Simulation summary

GaN (space group P6_3mc, hexagonal), interstitial Be at the ⟨a+c⟩ mixed TD, Burgers vector b = 1/3⟨11-23⟩, ξ ∥ [0001], glide plane (1-100), most stable core structure found, defect spacing of 10.4 Å along the dislocation line by r²SCAN (remark: not checked against measurements) -> charge transition level ε(+2/0) at the dislocation core, relative to the bulk VBM 1.04 eV